Calculated properties

According to r2SCAN meta-GGA, Zn5In2S8 in C2 has a crystallographic density Dx of 4.14 g/cc, an E_hull (compound itself excluded from the hull) of 24 meV atom⁻¹ and an E_coh of 3.27 eV per atom.
At the r2SCAN+rVV10 level, Y3Pd2Ag3 in Cmcm (nonmagnetic calculation) shows a crystallographic density Dx of 7.67 g/cc, an E_coh of 4.42 eV per atom and an electronic density of states at the Fermi level N(EF) of 0.684 per eV per atom.
At the r2SCAN meta-GGA level, ZrTa2C2 in Immm shows a crystallographic density Dx of 11.36 g/cc, an E_hull (compound itself excluded from the hull) of 51 meV atom⁻¹, an E_coh of 8.10 eV per atom and an electronic density of states at the Fermi level N(EF) of 0.29 per eV per atom.
At the r2SCAN meta-GGA level, LiPd7As2 in I4/mmm shows a crystallographic density Dx of 9.47 g/cc, an E_hull (compound itself excluded from the hull) of 55 meV atom⁻¹, an E_coh of 3.97 eV per atom and an electronic density of states at the Fermi level N(EF) of 0.36 per eV per atom.
At the r2SCAN meta-GGA level, Zr3H in P6322 (nonmagnetic calculation) shows a crystallographic density Dx of 6.36 g/cc, an E_coh of 4.97 eV per atom and an electronic density of states at the Fermi level N(EF) of 1.071 per eV per atom.
According to r2SCAN meta-GGA, La3Ni3Sn4 in I-43d has a crystallographic density Dx of 7.55 g/cc, an E_hull (compound itself excluded from the hull) of 81 meV atom⁻¹, an E_coh of 4.47 eV per atom and an electronic density of states at the Fermi level N(EF) of 1.00 per eV per atom.
At the r2SCAN meta-GGA level, YMgAg in P-62m shows a crystallographic density Dx of 5.21 g/cc, an E_hull (compound itself excluded from the hull) of -23 meV atom⁻¹, an E_coh of 3.19 eV per atom and an electronic density of states at the Fermi level N(EF) of 0.81 per eV per atom.
According to r2SCAN meta-GGA, β-ditantalum nitride has a crystallographic density Dx of 15.68 g/cc, an E_hull (compound itself excluded from the hull) of -107 meV atom⁻¹, an E_coh of 7.89 eV per atom and an electronic density of states at the Fermi level N(EF) of 0.29 per eV per atom. In experiments on Ta2N (P63/mmc), the cohesive energy is 7.98 eV per atom (atomization enthalpy at 298 K, thermochemical cycle). In experiments on Ta2N (hexagonal), the density is 15.8 g/cm³.